## the gas-phase protolysis Al(CH3)3 + CH3C(O)OH → Al(CH3C(O)O)(CH3)2 + CH4
ωB97X-D3(BJ) results
d(Al–O) of the new bond in the first product: 1.92 Å
first-product Mayer bond order for the newly created Al–O bond: 1.21
Hirshfeld atomic charge of aluminum in product 1: 0.55 e
d(H–C) of the new bond in the second product: 1.10 Å
H–C Mayer bond order in the second product (new bond): 1.00